First-principles data

[RPBE//rev-vdW-DF2] NH3* + F* → NH2* + HF* on Mo(321) (7.2 F/nm² precoverage), periodic surface cell of 1.11 square nanometres (remark: an adsorbed state may be short-lived): E_a of the reverse step, with the products adsorbed apart as the reference = 0.43 eV